First-principles data

[PET-MAD-S 1.6+D3(BJ) (machine-learned potential)] RhBiI6 in C2, no. 5 (remark: without LO-TO splitting): top zone-centre optical mode = 196 cm^-1